Computed values

Crystal & Case & Method & Remark & Core-level Ti 2p3/2 binding-energy shift (relative to the substrate's own line) [eV] & Initial-state part of the Ti 2p3/2 shift (relative to the substrate's own line) [eV] & Final-state (screening) part of the Ti 2p3/2 shift (relative to the substrate's own line) [eV] \\
\hline
bare TiN (100) substrate & surface Ti atom (bonded to 5 N, and to F of the adsorbate; 0.1 Å below the adsorbate-free surface's top heavy atom; one of 2 alike) beside intact adsorbed BF3, adsorbed at a surface density of 0.86 × 10¹⁴ per cm² & r2SCAN ΔSCF on r2SCAN+rVV10 geometries & its lab check passed, but had no case like this & 0.14 & 0.24 & -0.10 \\